Computed values

tetragonal Mo5 Si3 (space group I4/mcm, no. 140), stoichiometric crystal; RPBE + transition-state theory with r2SCAN vibrations (remark: the same calculation in r2SCAN missed its lab check on diffusion in compounds; a lower path may exist); diffusion activation energy Q of Si in the c direction at 300 °C (net atomic transport, not tracer) 2.17 eV; lg D of Si parallel to c at 100 °C, mass-transport diffusivity rather than tracer diffusivity, D in cm² s⁻¹ -31.6; lg D of Si parallel to c at 300 °C, mass-transport diffusivity rather than tracer diffusivity, D in cm² s⁻¹ -21.5; lg D of Si parallel to c at 400 °C, mass-transport diffusivity rather than tracer diffusivity, D in cm² s⁻¹ -18.6
orthorhombic Si2 Ti1 (space group Cmcm, no. 63), 0.2 at.% excess Ti; PBEsol + transition-state theory with r2SCAN vibrations (remark: the same calculation in r2SCAN missed its lab check on diffusion in compounds; leaves out a mechanism that could be faster; a lower path may exist); local Arrhenius slope at 300 °C, as an activation energy, of the net-transport (not tracer) diffusivity of Si in the a direction 0.97 eV; base-10 logarithm of the net-transport diffusion coefficient of silicon along [100], as distinct from its tracer value, in cm²/s at 100 °C -15.9; base-10 logarithm of the net-transport diffusion coefficient of silicon along [100], as distinct from its tracer value, in cm²/s at 300 °C -11.3; base-10 logarithm of the net-transport diffusion coefficient of silicon along [100], as distinct from its tracer value, in cm²/s at 400 °C -10.0